Computed values

diamond-cubic germanium (Fd3̄m), Si interstitial, charge-neutral
functional: r²SCAN
d(Si–Ge) for the 5th nearest Ge atom: 3.06 Å
Si–Ge stretching force constant for the 5th nearest Ge atom: 0.6 eV/Å²
distance from Si to each of its 6th through 7th closest Ge neighbors: 3.10 Å
Si–Ge stretching force constant for the 6th to 7th nearest Ge atoms: 0.5 eV/Å²